At the r2SCAN meta-GGA level, Ru2PdPt8 [C2/m] shows a number of electrons in occupied 4d states per Ru atom of 7.1, a centroid of the occupied Ru 4d PDOS (EF = 0) of -3.14 eV, a number of electrons in occupied 4d states per Pd atom of 9.2, a centroid of the occupied Pd 4d PDOS (EF = 0) of -2.94 eV, a number of electrons in occupied 5d states per Pt atom of 8.9 and a centroid of the occupied Pt 5d PDOS (EF = 0) of -3.65 eV.
At the r2SCAN+rVV10 level, triclinic C12H8MnN6O5 [P-1, #2] shows a principal EFG component Vzz at the Mn site of 1.36 ×10²¹ V/m², a quadrupole asymmetry parameter for manganese of 0.73, an unsigned quadrupole coupling constant (QCC) of Mn of 10.9 MHz and a highest Mn NQR frequency of 3.01 MHz.
At the r2SCAN+rVV10 level, LaScTe2 [R3m] shows a slope of ln(magnetic moment) vs. ln(volume) of 5.48 and a bulk modulus of 62.5 GPa.
At the r2SCAN+U level, trigonal CoTiTeO6 [P-31c, #163] shows a number of electrons in occupied 5p states per Te atom of 1.2, a normalized first moment of the occupied Te 5p projected density of states about the VBM of -5.66 eV, a number of electrons in occupied 2p states per O atom of 5.0 and a normalized first moment of the occupied O 2p projected density of states about the VBM of -2.75 eV.
According to r2SCAN meta-GGA, cubic Ba2ScRhO6 [Fm-3m, #225] has a computed band-gap energy of 0.00 eV.
At the r2SCAN+rVV10 level, stannite Cu2CdSiTe4 [I-42m, #121] shows an average QTAIM charge of Cu of 0.21 e, an average QTAIM charge of Cd of 0.58 e, an average QTAIM charge of Si of 0.80 e and an average QTAIM charge of Te of -0.45 e.
According to r2SCAN meta-GGA, Chevrel-phase YbMo6S8 has a number of electrons in occupied 5d states per Yb atom of 1.6, a number of electrons in occupied 4f states per Yb atom of 13.6, a centroid of the occupied Yb 4f PDOS (EF = 0) of -0.85 eV, a number of electrons in occupied 4d states per Mo atom of 5.1, a centroid of the occupied Mo 4d PDOS (EF = 0) of -2.63 eV and a number of electrons in occupied 3p states per S atom of 4.5.
At the r2SCAN meta-GGA level, hexagonal Sc4AuC2Sb [P-6m2, #187] shows an average QTAIM charge of Sc of 1.67 e, an average QTAIM charge of Au of -1.20 e, an average QTAIM charge of C of -2.23 e and an average QTAIM charge of Sb of -1.02 e.
At the r2SCAN meta-GGA level, tetragonal NbNi15Cu4 [P4/mmm, #123] shows a cell volume per atom of 11.0 Å3/atom.
According to r2SCAN+U, triclinic K2Mn(SeO4)2·2H2O [P-1, #2] has a principal EFG component Vzz at the K site of 1.31 ×10²¹ V/m², a quadrupole asymmetry parameter for potassium of 0.51, an unsigned quadrupole coupling constant (QCC) of K of 1.91 MHz, a highest K NQR frequency of 0.995 MHz, a principal EFG component Vzz at the Mn site of 1.92 ×10²¹ V/m² and a quadrupole asymmetry parameter for manganese of 0.62.
At the r2SCAN meta-GGA level, orthorhombic MgPd3 [Pmmn, #59] shows an interband imaginary permittivity ε″ at 0.5 eV of 75, an interband imaginary permittivity ε″ at 0.75 eV of 50, an interband imaginary permittivity ε″ at 1 eV of 34, an interband imaginary permittivity ε″ at 1.25 eV of 27, an interband imaginary permittivity ε″ at 1.5 eV of 25 and an interband imaginary permittivity ε″ at 2 eV of 20.
According to r2SCAN+U, monoclinic CaGe2VO6 [C2/c, #15] has an average QTAIM charge of Ca of 1.63 e, an average QTAIM charge of Ge of 2.44 e, an average QTAIM charge of V of 1.57 e and an average QTAIM charge of O of -1.35 e.